First-principles data

an O vacancy with 2 N in place of 2 O beside it near the interface of monoclinic HfO2(001) on amorphous SiO2, 0.7 Å into the monoclinic HfO2 from interface 1
functional: HSE
remark: one site in one model; a metastable level; involves a charge at which two N have bonded as N2 or its anion; the defect moves or rebonds away from this site; this method missed its lab check
transition level above valence band of monoclinic HfO2 (+5/+4): 2.03 eV